DFT results

According to r²SCAN, interstitial F at the Σ5 (310)[001] symmetric tilt grain boundary in fluorite CoSi2 (one solute atom per 0.89 nm²) (remark: not checked against measurements; the fracture surfaces are metastable; the host has moments that may be an artifact) has a free-surface segregation energy from its most stable form, which pushes one Co off its site into an interstice, in bulk CoSi2 (negative if bound) (solute left where the cleavage finds it) of -3.71 eV.